1. MgBeZnSe3 (P3m1), sheared by +2.4% between the [1-100] and [0001] axes: MACE-MPA-0+D3(BJ) (machine-learned potential) strain energy per atom 0.655 meV per atom, shear stress τ 0.390 GPa
2. alpha-tin, -1% [110] uniaxial strain: GFN1-xTB (tight binding) strain energy per atom 0.580 meV per atom, axial stress under uniaxial loading (tensile positive) -0.558 GPa
3. TlGaSSe (P6_3mc), (0001) biaxial strain, ε_∥ = +3.6%, ε_⊥ = 0: rVV10 strain energy per atom 16.51 meV per atom, mean in-plane stress (negative in compression) 2.469 GPa
4. Ba2SrCl6 (P-62m), sheared by +3% between the [1-100] and [0001] axes: PBEsol strain energy per atom 1.513 meV per atom, shear stress τ 0.606 GPa
5. CsOsF6 (cesium hexafluoroosmate(V)) (R-3), -3% [1-100] uniaxial strain: PET-OMat-S (machine-learned potential) strain energy per atom 0.301 meV per atom, axial stress under uniaxial loading (tensile positive) -0.338 GPa
6. ScZn2SbO6 (R3), +2.4% uniaxial strain along [0001]: r2SCAN strain energy per atom 4.068 meV per atom, axial stress under uniaxial loading (tensile positive) 4.935 GPa
7. chalcopyrite AgGaS2 (I-42d), +2.4% uniaxial strain along [110]: PBEsol strain energy per atom 2.537 meV per atom, axial stress under uniaxial loading (tensile positive) 1.615 GPa
8. CuAlSTe (Cc), ε_biax = +1% in the (001) plane: r2SCAN strain energy per atom 1.110 meV per atom, mean in-plane stress (negative in compression) 0.783 GPa